Simulation summary

Crystal, Symmetry, Case, Theory, Remark, Lattice thermal conductivity at 300 K with defect scattering from the mass difference only [W/mK], "κL (300 K, defect IFC perturbation only) [W/mK]"
4H-SiC, P63mc, "Ni on C's site, 4H polytype, quasi-cubic (k) C site, neutral, 1e20 defects/cm³, averaged over directions", r2SCAN + T-matrix and Boltzmann transport, this method missed its lab check, 229, 130